First-principles data

formation of 2 NH2* from N2H4* on Ru(0001) with acac preadsorbed at an areal density of 2.5 nm⁻², 1.59 nm² cell, acac: acetylacetonate by harmonic transition-state theory on RPBE//rev-vdW-DF2 (remark: any barrier to entering the layer is left out) => log₁₀ of the reaction probability per gas-surface collision at 300 °C, without blocking by the layer -1.3
MoO2I2(ads) → MoO2I(ads) + I(ads) on Mo(110) at a C precoverage of 8.9 nm⁻², supercell area of 1.12 nm² by harmonic transition-state theory on RPBE//rev-vdW-DF2 (remark: the layer has a lower arrangement that the search missed; the surface itself rearranges; the layer rearranges into a higher form than its reference, and a lower one may exist; may include a further rebuilding of the surface) => log₁₀ of the reaction probability per gas-surface collision at 300 °C, without blocking by the layer 0.0